Computed values

formula & system & method & remark & result \\
\hline
dissociation of adsorbed CH$_{3}$OH into adsorbed CH$_{2}$OH and H on the Al/Rh-terminated RhAl(110) surface & - & harmonic transition-state theory on rev-vdW-DF2 & this method missed its lab check on barriers & log10 of the forward rate constant in s⁻¹ (200 °C) 3.9; log10 of the forward rate constant in s⁻¹ (300 °C) 5.3; log10 of the forward rate constant in s⁻¹ (400 °C) 6.2; log10 of the backward rate constant in s⁻¹ (300 °C, per site at unit coverages) 5.3; log10 of the reaction probability per collision from the gas (300 °C) -5.0 \\
reaction RuO(dmbd)* → RuO* + dmbd* on Ru(0001) & dmbd: 2,3-dimethylbutadiene & harmonic transition-state theory on optB88-vdW//rev-vdW-DF2 & the same calculation in rev-vdW-DF2 missed its lab check on barriers; the barrier may be too low, as DFT didn't follow the whole path; DFT didn't follow the whole path; an earlier saddle may be higher & log10 of the forward rate constant in s⁻¹ (200 °C) 2.4; log10 of the forward rate constant in s⁻¹ (300 °C) 3.9; log10 of the forward rate constant in s⁻¹ (400 °C) 5.1; log10 of the backward rate constant in s⁻¹ (300 °C, per site at unit coverages) 3.9 \\
the reaction MoO3* → MoO2* + O* on Mo(110) & - & harmonic transition-state theory on rev-vdW-DF2 & this method missed its lab check on barriers & log10 of the forward rate constant in s⁻¹ (200 °C) 9.9; log10 of the forward rate constant in s⁻¹ (300 °C) 10.3; log10 of the forward rate constant in s⁻¹ (400 °C) 10.7; log10 of the backward rate constant in s⁻¹ (300 °C, per site at unit coverages) 3.7; log10 of the reaction probability per collision from the gas (300 °C) 0.0 \\
reaction Rh(acac)(cod)* → Rh(cyclo[CH2CH2CHCHCH2CHCHCH])(acac)* + H* on Rh(111) precovered with 10.2 Si per nm² & 1.57 nm² cell, acac: acetylacetonate, cod: 1,5-cyclooctadiene & harmonic transition-state theory on r2SCAN+rVV10//rev-vdW-DF2 & the same calculation in rev-vdW-DF2 missed its lab check on clean surfaces' barriers; a bond is so stretched that an adsorbate may be little more than its pieces; an adsorbed state may be short-lived; the barrier may be far too high, as the path may not begin at the reactant's lowest pose; the surface itself rearranges; only an estimate, as no saddle converged; the slab's lower magnetic state isn't used; may be too fast, as any rise to the separated fragments isn't counted & log10 of the forward rate constant in s⁻¹ (200 °C) 0.4; log10 of the forward rate constant in s⁻¹ (300 °C) 2.6; log10 of the forward rate constant in s⁻¹ (400 °C) 4.2 \\
the reaction CH3NC* → CH2NC* + H* on Ni(111) & - & harmonic transition-state theory on RPBE//rev-vdW-DF2 & - & log10 of the forward rate constant in s⁻¹ (200 °C) -4.0; log10 of the forward rate constant in s⁻¹ (300 °C) -1.4; log10 of the forward rate constant in s⁻¹ (400 °C) 0.5; log10 of the backward rate constant in s⁻¹ (300 °C, per site at unit coverages) 3.0 \\
TiSi$_{2}$(131) surface step SiBrI(ad) → SiI(ad) + Br(ad) (Strukturbericht C54, Si/Ti-terminated, cell edges a < b < c) & - & harmonic transition-state theory on r2SCAN+rVV10//rev-vdW-DF2 & the same calculation in rev-vdW-DF2 missed its lab check on barriers; a bond is so stretched that an adsorbate may be little more than its pieces; the barrier may be far too high, as the path may not begin at the reactant's lowest pose; the saddle is mainly another motion than the bond's breaking & log10 of the forward rate constant in s⁻¹ (200 °C) 2.1; log10 of the forward rate constant in s⁻¹ (300 °C) 3.9; log10 of the forward rate constant in s⁻¹ (400 °C) 5.2 \\
dissociation of adsorbed CH$_{2}$CHCH into adsorbed CHCHCH and H on the N/Ti-terminated TiN(100) surface & - & harmonic transition-state theory on r2SCAN+rVV10//rev-vdW-DF2 & the same calculation in rev-vdW-DF2 missed its lab check on barriers & log10 of the forward rate constant in s⁻¹ (200 °C) -4.4; log10 of the forward rate constant in s⁻¹ (300 °C) -1.6; log10 of the forward rate constant in s⁻¹ (400 °C) 0.3; log10 of the backward rate constant in s⁻¹ (300 °C, per site at unit coverages) 6.3 \\
decomposition of surface-bound Nb(CO)$_{2}$ to surface-bound Nb(CO) and CO on silicon-terminated NbSi$_{2}$(10-12) & - & harmonic transition-state theory on RPBE//rev-vdW-DF2 & the barrier may be too low, as DFT didn't follow the whole path & log10 of the forward rate constant in s⁻¹ (200 °C) 4.9; log10 of the forward rate constant in s⁻¹ (300 °C) 6.2; log10 of the forward rate constant in s⁻¹ (400 °C) 7.1 \\
reaction Cu(acac)2* → Cu(acac)* + acac* on Al-terminated θ-CuAl2(001) precovered with 21.9 Cu per nm² & 1.83 nm² cell, acac: acetylacetonate & harmonic transition-state theory on RPBE//rev-vdW-DF2 & the surface itself rearranges; the layer rearranges into a lower form than its reference; an adsorbed state may be short-lived; it may split as it lands; the barrier may be far too high, as the path may not begin at the reactant's lowest pose; counts from the reactant's rearranged layer; the layer is metastable; may be too fast, as any rise to the separated fragments isn't counted & log10 of the forward rate constant in s⁻¹ (200 °C) 13.0; log10 of the forward rate constant in s⁻¹ (300 °C) 13.1; log10 of the forward rate constant in s⁻¹ (400 °C) 13.1 \\
dissociation of adsorbed BN into adsorbed B and N on Al/Ni-terminated NiAl(110) & - & harmonic transition-state theory on r2SCAN+rVV10//rev-vdW-DF2 & the same calculation in rev-vdW-DF2 missed its lab check on barriers & log10 of the forward rate constant in s⁻¹ (200 °C) -6.0; log10 of the forward rate constant in s⁻¹ (300 °C) -2.7; log10 of the forward rate constant in s⁻¹ (400 °C) -0.3; log10 of the backward rate constant in s⁻¹ (300 °C, per site at unit coverages) 2.7 \\
Ir(CH$_{2}$CHCH$_{2}$)(CH$_{2}$CHCH)* dissociation into Ir(CH$_{2}$CHCH$_{2}$)* and CH$_{2}$CHCH* on Ir(211) & - & harmonic transition-state theory on RPBE//rev-vdW-DF2 & - & log10 of the forward rate constant in s⁻¹ (200 °C) 8.9; log10 of the forward rate constant in s⁻¹ (300 °C) 9.6; log10 of the forward rate constant in s⁻¹ (400 °C) 10.2; log10 of the backward rate constant in s⁻¹ (300 °C, per site at unit coverages) 4.4 \\
SiBrN(CH$_{3}$)$_{2}$(a) → N(CH$_{3}$)$_{2}$(a) + SiBr(a) at the Si-terminated MoSi$_{2}$(112) surface, tetragonal polymorph & - & harmonic transition-state theory on optB88-vdW//rev-vdW-DF2 & the same calculation in rev-vdW-DF2 missed its lab check on barriers & log10 of the forward rate constant in s⁻¹ (200 °C) 11.7; log10 of the forward rate constant in s⁻¹ (300 °C) 11.9; log10 of the forward rate constant in s⁻¹ (400 °C) 12.1 \\